Simulation summary

β-silicon carbide, W_Si defect, lowest-energy configuration for each charge state by r²SCAN (remark: not checked against measurements) → P_min (q = +1, EF at VBM), lowest principal value of the elastic dipole tensor Pij (P > 0 for expansion) 8.3 eV, intermediate principal value of the elastic dipole tensor (positive = expansive) for charge state +1, Fermi level at the VBM 8.3 eV, maximum eigenvalue of the elastic dipole tensor Pij for q = +1 and EF = E_VBM (positive = expansive) 11.7 eV
zircon-type ZrSiO4, F_i defect, most stable configuration on the diffusion path by HSE06 (remark: a rival form or path lies close; not checked against measurements) → P_min (q = -1, EF at VBM), lowest principal value of the elastic dipole tensor Pij (P > 0 for expansion) 1.9 eV, intermediate principal value of the elastic dipole tensor (positive = expansive) for charge state -1, Fermi level at the VBM 6.3 eV, maximum eigenvalue of the elastic dipole tensor Pij for q = -1 and EF = E_VBM (positive = expansive) 6.9 eV